DFT results

Compound; Space group; Functional; Remark; Formation energy [eV atom⁻¹]
CsAg2F3; Immm; vdW-DF3-opt2; -; -1.60
TiOsIn2; F-43m; SevenNet-l3i5 (machine-learned potential); -; 0.23
Cs2KZrOBr5; I4mm; r2SCAN meta-GGA; -; -2.20
Mo4SSe7; P3m1; DFT-LDA; doubtful: it includes the strain energy of another functional's geometry; -0.48
MnRhF6; R-3; BLYP; "not the ground state; doubtful: it includes the strain energy of another functional's geometry"; -2.13
MgSnO3; Imma; DFT-LDA; doubtful: it includes the strain energy of another functional's geometry; -2.32
Y4Cu3Ir; Im-3m; DFT (PBEsol); -; -0.39
MgScHf; P4/nmm; optB88-vdW; -; -0.03
V2Pt3Zn; P4/mmm; PET-OMAD-S (machine-learned potential); -; -0.57
Sc2AsPO6; R3m; SevenNet-0 (machine-learned potential); -; -2.47
ordered Ba2Sb0.5P0.5; Cmcm; TM; doubtful: it includes the strain energy of another functional's geometry; -0.85
Zr2WGe2Si4; C222; HSE06 hybrid DFT; doubtful: it includes the strain energy of another functional's geometry; -0.42